r²SCAN run on MgHf3C (space group #221) finished: formation enthalpy = -0.39 eV atom⁻¹
rSCAN run on Mg4CdO5 (space group I4/m) (remark: doubtful: it includes the strain energy of another functional's geometry) finished: formation enthalpy = -2.62 eV atom⁻¹